Computed values

Compound & Symmetry & Case & Method & Remark & m$_e$* [m_0] & measured \\
\hline
ClCsI$_2$Sn & Pmmm & - & GGA-PBE & - & 0.78 & - \\
cesium bismuth niobium bromide (Cs$_4$BiNbBr$_{12}$) & R-3m & constrained to the Cs$_4$BiNbI$_{12}$ lattice & r²SCAN & doubtful & 6.00 & - \\
barium tin niobium oxide (Ba$_3$SnNb$_2$O$_9$) & P-3m1 & [11-20], [1-100] shear strain component = +2.25% & GGA-PBEsol & doubtful & 1.21 & - \\
cadmium zinc telluride (CdZn$_2$Te$_3$) & P3m1 & - & PBEsol+D3 & - & 0.06 & - \\
3R-moly disulfide & - & [0001], [11-20] shear strain component = +1.5% & GLLB-SC & doubtful: the result may have an error that comes from the set-up or the analysis & 0.63 & MoS2 (P63/mmc): electron mass = 0.85 m_e (approximate, electron-doped surface layer, density of order 1e13 cm-2, ARPES) \\
LiSbSe$_2$ & R-3m & - & GGA-PBE & - & 0.18 & - \\
scandium gallium zinc oxide (ScGaZnO$_4$) & R3m & uniaxially strained by -1.5% along [11-20] & GGA-PBE & - & 0.33 & - \\
yttrium scandium indium nitride (YSc$_2$In$_2$N$_5$) & Cmcm & - & GGA-PBE & - & 0.27 & - \\
S & P3221 & +0.75% biaxial strain in the (0001) plane & r2SCAN+D4 & - & 0.68 & - \\
Sc2PbSnO6 & R3 & +4.5% shear strain between [1-100] and [11-20] & GGA-PBEsol & - & 0.76 & - \\
ordered BaZr$_{0.5}$Ti$_{0.5}$O$_3$ & P4/mmm & uniaxially strained by -1% along [001] & GGA-PBEsol & - & 0.59 & - \\
cadmium mercury tin telluride (CdHgSnTe$_4$) & I-4 & - & GLLB-SC & - & 0.05 & - \\